First-principles data

When a neutral Ge-on-Si antisite defect (Ge_Si) (next to 3 Ge, 2 Si, 2 V and 3 W) in WVGeSi₃ (Amm2) (36-atom supercell, elemental reference states) is calculated with HSE06 (remark: doubtful: it includes the strain energy of another functional's geometry), the E_f is 0.6 eV.

When Ti6NbMoCo4 (I4/mmm) is calculated with MACE-MPA-0 (machine-learned potential), the transverse sound velocity vt of the polycrystalline aggregate is 2.337 km s⁻¹ and the Debye temperature (elastic) is 324.0 K.

When the (11-20) surface of PdAuCuSn2 (P3m1) (8.8 Å film) is calculated with AM05, the electronic density of states near the Fermi level (within about 0.2 eV) is 0.378 states/eV per atom.

We ran HSE06 on a (112̄0)-oriented MoNbTi surface (P3m1) (11.2-Å-thick slab) and found that its theoretical band gap Eg is 0.0 eV.

We ran HSE06 on the (11-20) surface of KInSbH (R3m) (11.3 Å film) and found that its electron affinity χ is 2.5 eV.

When a (100)-oriented Mo₈Ti surface (C2/m) (18.0-Å-thick slab) is calculated with SG4, the E_vac − EF is 3.9 eV.

We ran HSE06 on a neutral Te-on-Se antisite defect (Te_Se) in Li₂K₂SeTe (P4mm) (48 atoms per supercell) and found that its theoretical largest energy gap near the Fermi level is 3.279 eV and its theoretical energy gap between occupied and unoccupied states is 3.279 eV.

When HfScP₂ (R3̄m) is calculated with optB86b-vdW, the electronic density of states near the Fermi level (within about 0.2 eV) is 0.360 states/eV per atom and the ⟨vF⟩ is 6.701 10⁵ m/s.